Calculated properties

Li₂PdGa [F4̄3m] by GGA-PBE → net magnetization 0.0 Bohr magnetons per atom